Calculated properties

Within ωB97M-V//r2SCAN+rVV10 with a CCSD(T) cluster correction, the reaction O-V(NEtMe)3* + H2O → O-V(NEtMe)2(OH)* + HNEtMe (co-reactant's ligand exchange; following O-H* + V(NEtMe)4 → O-V(NEtMe)3* + HNEtMe; the grafted V is bonded to one O of the surface) on α-cristobalite SiO$_{2}$(101) surface with a single-silanol density of 4.9 nm⁻² (1.63 nm² supercell) (remark: not checked against measurements) is found to have an adsorption energy of the reactant before it reacts (negative values mean binding) of -0.59 eV, a ΔE$_{rxn}$ from the separated reactants to the separated products of 0.01 eV, an energy of the adsorbed products relative to the separated reactants, before desorption of -0.79 eV and a desorption energy of the gas-phase product of 0.80 eV. Within ωB97M-V//r2SCAN+rVV10, the reaction Ge-H* + SiH2(NEt2)2 → Ge-SiH2(NEt2)* + HNEt2 (ligand exchange on a hydrogen-ended surface) on Ge(100) (2×1) surface with two H per dimer, one on each dimer atom (1.28 nm² supercell) (remark: not checked against measurements) is found to have an adsorption energy of the reactant before it reacts (negative values mean binding) of -0.76 eV, a ΔE$_{rxn}$ from the separated reactants to the separated products of -0.07 eV, an energy of the adsorbed products relative to the separated reactants, before desorption of -0.40 eV and a desorption energy of the gas-phase product of 0.33 eV. The ligand transfer F* + SiH4 → H* + SiH3F, which hands H to a top Li atom (originally bonded to 5 F) on LiF(100) (1.18 nm² cell) was studied in RPBE//r2SCAN+rVV10 (remark: not checked against measurements), where its ΔE$_{ads}$ before reaction (negative if bound) equals 0.13 eV and its ΔE (separated reactants → separated products, most stable surface structure found) equals 1.40 eV. Within RPBE//r2SCAN+rVV10, the ligand transfer O* + SOCl2 → O-SOCl* + Cl*, which hands Cl to a top Sc atom (originally bonded to 5 O) on bare bixbyite Sc2O3(111) (1.67 nm² cell) (remark: not checked against measurements) is found to have a ΔE$_{ads}$ before reaction (negative if bound) of -0.05 eV. Within HSE06-D3(BJ)//r2SCAN+rVV10 with a ωB97M-V cluster correction, the reaction NH2* + aniline → NHPh* + NH3 (surface group's replacement) on β-Si$_{3}$N$_{4}$(0001) with respective NH$_{2}$ and NH surface densities of 6.0 and 6.0 nm⁻² (cell area 1.50 nm²) (remark: not checked against measurements) is found to have a ΔE$_{ads}$ of the pre-reaction complex (negative when bound) of -0.61 eV, a ΔE$_{rxn}$ (separated reactants → separated products) of 0.13 eV, a reaction energy ΔE$_{r}$ before product desorption, referenced to the separated reactants of -0.13 eV and an E$_{des}$ of the gas-phase product of 0.26 eV. Within HSE06-D3(BJ)//r2SCAN+rVV10 with a ωB97M-V cluster correction, the reaction SiH3Cl(g) → SiH2Cl* + H* (dissociative adsorption; SiH2Cl goes to the Ge atom and H to the Sn atom) at the two atoms of one dimer (bare Ge and bare Sn) on otherwise H-covered Ge(001)-2×1 (2.56 nm² cell) (remark: not checked against measurements) is found to have an adsorption energy of the reactant before it reacts (negative values mean binding) of -0.60 eV and a reaction energy ΔE, separated reactants → product of -1.52 eV. Within RPBE//r2SCAN+rVV10, the etch step Cl2(g) → Cl (on 1 Al) + Cl (on 1 O), with the surface's O-Al formed (Cl2 breaking its Cl-Cl bond) on clean α-Al$_{2}$O$_{3}$(0001) (1.37 nm² supercell) (remark: not checked against measurements) is found to have a ΔE$_{ads}$ before reaction (negative if bound) of -0.23 eV and a ΔE$_{rxn}$ (separated reactants → product) of -0.19 eV. The ligand transfer O* + Htfac → O-H* + tfac* (tfac = trifluoroacetylacetonate), which hands tfac to a top Sn atom (originally bonded to 5 O) on bare (110) surface of rutile SnO$_{2}$ (1.29 nm² supercell) was studied in ωB97M-V//r2SCAN+rVV10 (remark: not checked against measurements; sensitive to the slab's thickness), where its ΔE$_{ads}$ before reaction (negative if bound) equals -2.07 eV and its ΔE$_{rxn}$ (separated reactants → product) equals -3.41 eV. The reaction Si2H6(g) → SiH3* + SiH3* (dissociative adsorption; SiH3 goes to the Ga atom and SiH3 to the As atom) at two bonded surface atoms (bare Ga and bare As) on bare GaAs(110) surface (1.35 nm² supercell) was studied in ωB97M-V//r2SCAN+rVV10 (remark: not checked against measurements), where its adsorption energy of the reactant before it reacts (negative values mean binding) equals -0.50 eV and its reaction energy ΔE, separated reactants → product equals -1.14 eV. The reaction H(g) + NH2* → NH* + H2(g) (abstraction by a radical) at a surface C atom at a step's edge on 4H-SiC(0001) with bilayer-height steps and H termination away from the reaction site (co-adsorbed H on an adjacent C, slab supercell with 2.62 nm² surface area per side) was studied in rev-vdW-DF2//r2SCAN+rVV10 (remark: not checked against measurements), where its adsorption energy of the reactant before it reacts (negative values mean binding) equals -0.18 eV, its energy of the adsorbed products relative to the separated reactants, before desorption equals -0.81 eV and its desorption energy of the gas-phase product equals 0.07 eV. The etch step *HfF + HF(g) → *HfF-F + H (on 1 O), where F is shared with Hf (HF splitting its H-F bond; once the site has reacted with 1 HF) on clean (001) facet of m-HfO$_{2}$ (1.06 nm² supercell) was studied in HSE06-D3(BJ)//r2SCAN+rVV10 (remark: not checked against measurements; the surface is metastable, as it has a lower form), where its ΔE$_{ads}$ before reaction (negative if bound) equals -0.37 eV and its ΔE$_{rxn}$ (separated reactants → product) equals -2.50 eV. The reaction O-H* + GaMe2(OiPr) → O-GaMe(OiPr)* + CH4 (first ligand exchange) on hydroxylated β-Ga$_{2}$O$_{3}$(010) with a terminal-OH coverage of 5.8 per nm² and a bridging-OH coverage of 5.8 per nm² (1.37 nm² supercell) was studied in ωB97M-V//r2SCAN+rVV10 (remark: not checked against measurements), where its adsorption energy of the reactant before it reacts (negative values mean binding) equals -2.03 eV and its reaction energy for the lowest-energy site found, between separated reactants and separated products equals -2.84 eV.